Calculated properties

Ba2ZrO4(001) [I4/mmm]/Sr3As4(110) [Fdd2] interface by r²SCAN+rVV10 with HSE06 band edges -> valence band offset ΔE_v (positive if lower in the substrate) -2.14 eV, conduction band offset ΔE_c (positive if lower in the substrate) 1.34 eV